Simulation summary

When Ti3O(0001) [P-31c]/La2O2S(0001) [P-3m1] is calculated with r2SCAN+rVV10, the shortest distance across the interface is 1.95 Å and the interfacial dipole is 2.26 eV.
When a V3Rh/InGaAs2(001) Schottky contact is calculated with DFT-r2SCAN, the interface energy is 1.03 J/m².
We ran DFT-HSE06 on As substituting for Si at the Er3Si5(0001)/Si(111) interface (1.3×10¹⁴ per cm²) (remark: a lone dopant may differ; an idealized interface; the same calculation in r2SCAN failed its lab check) and found that its energy with respect to the main interfacial site when replacing Si in the silicon interior is 0.88 eV, its substitutional impurity energy in the third atomic plane of silicon, referenced to the principal interface site is 0.76 eV, its energy change on moving the impurity from the main interface site to the Si site in the second atomic layer of Er3Si5 is 0.00 eV and its dopant energy on the Si sublattice deep inside Er3Si5, relative to the primary interface site is -0.52 eV.
We ran r2SCAN+rVV10 on YCu5(10-10) [P6/mmm]/KO(111) [Cmce] (remark: this method failed a lab check: work of separation) and found that its work of interfacial separation is 2.55 J/m².
We ran DFT-r2SCAN on TaRh3 on Si(001) and found that its interface energy is -0.25 J/m².
We ran r2SCAN+rVV10 on YH2(110) [Fm-3m]/InGaN2(100) [Pmc2_1] [wurtzite (11-20)] and found that its shortest distance across the interface is 2.02 Å and its interfacial dipole is -1.79 eV.
When Cr2AlC(0001) [P6_3/mmc] on top of Mg2Ge(111) [Fm-3m] is calculated with r2SCAN+rVV10 with HSE06 band edges (remark: this method failed a lab check: a barrier's change between two metals on one substrate), the n-type SBH is -0.19 eV and the p-type SBH is 0.61 eV.
We ran r2SCAN+rVV10 with HSE06 band edges on Fm-3m CsH(111) on P2/c MgWO4(010) and found that its valence band step from the substrate to the film is 4.26 eV and its conduction band step from the substrate to the film is 2.67 eV.
We ran DFT-r2SCAN on the a-HfSiO4–largely disordered Cu3La interface, interfacial oxygen 7 nm⁻² (remark: a learned potential made the glass; this method failed its lab check) and found that its effective work function of the metal on the dielectric is 3.880 eV.
We ran r2SCAN+rVV10 with HSE06 band edges on Ia-3 Dy2O3(110) on R-3m MgCN2(11-20) (remark: 4f levels left out) and found that its valence band step from the substrate to the film is -0.42 eV and its conduction band step from the substrate to the film is 0.05 eV.
We ran r2SCAN+rVV10 with HSE06 band edges on Ia-3 Lu2O3(110) on P42/nmc ZrO2(100) and found that its valence band step from the substrate to the film is 0.11 eV and its conduction band step from the substrate to the film is 0.14 eV.
We ran r2SCAN+rVV10 with HSE06 band edges on La3TaO7(110) [Cmcm] grown on CaIn2P2(0001) [P6_3/mmc] and found that its valence band step from the substrate to the film is -2.12 eV and its conduction band step from the substrate to the film is 1.67 eV.
We ran r2SCAN with HSE06 band edges on a ScSi/Si(100) Schottky contact, with In segregated at the interface (remark: this method failed its lab check) and found that its n-type SBH is 0.42 eV and its p-type SBH is 0.69 eV.
We ran DFT-r2SCAN on CoSi2(001) contact to Si(001) with Co at half-monolayer coverage and antimony substituted for silicon at the interface (0.84×10¹⁴ per cm²) (remark: an idealized interface; this method failed its lab check) and found that its change in the conduction-band Schottky barrier with dopant segregation (doped − undoped) is -0.01 eV.
When Ti2AlN(0001) [P6_3/mmc]/MoS2(0001) [P6_3/mmc] is calculated with r2SCAN+rVV10, the shortest distance across the interface is 2.38 Å and the interfacial dipole is -0.14 eV.
We ran r2SCAN with HSE06 band edges on a Rh2Si/Si(111) Schottky contact, with Bi segregated at the interface (remark: this method failed its lab check) and found that its n-type SBH is 0.52 eV and its p-type SBH is 0.60 eV.